Ni2Pt6Al [P4_2/mnm] / r²SCAN / electronic DOS at the Fermi energy: 0.64 per eV per atom
Ti4NbIr3 [Pmmm] / r²SCAN / electronic DOS at the Fermi energy: 0.59 per eV per atom
NiHg4 [Im-3m] / r²SCAN / electronic DOS at the Fermi energy: 0.25 per eV per atom
Hf3CoN [Cmcm] / r²SCAN / electronic DOS at the Fermi energy: 0.35 per eV per atom
Lu8CoIn3 [P6_3mc] / r²SCAN / electronic DOS at the Fermi energy: 0.14 per eV per atom
Ti11PdP8 [Pbam] / r²SCAN / electronic DOS at the Fermi energy: 0.56 per eV per atom
La2Ag3Zn4Ga [P-4m2] / r²SCAN / electronic DOS at the Fermi energy: 0.68 per eV per atom
WPdB [Cmcm] / r²SCAN / electronic DOS at the Fermi energy: 0.38 per eV per atom
Nb5Rh4Zn [P4/mmm] / r²SCAN / electronic DOS at the Fermi energy: 0.75 per eV per atom
SrZn3 [Pmmn] / r²SCAN / electronic DOS at the Fermi energy: 0.40 per eV per atom
Ag2CdGeTe2Se2 [Fmm2] / r2SCAN+rVV10 / electronic DOS at the Fermi energy: 0.004 per eV per atom
SrRh6Sn3Sb [P-6m2] / r²SCAN / electronic DOS at the Fermi energy: 0.35 per eV per atom
Y6AuTe5 [C2/m] / r2SCAN+rVV10 / electronic DOS at the Fermi energy: 0.27 per eV per atom
DyZrSb [I4/mmm] / r2SCAN+rVV10 / electronic DOS at the Fermi energy: 0.90 per eV per atom
BiPdF6 [Fm-3m] / r²SCAN / electronic DOS at the Fermi energy: 0.21 per eV per atom
MgRuRhSb [F-43m] / r²SCAN / electronic DOS at the Fermi energy: 0.41 per eV per atom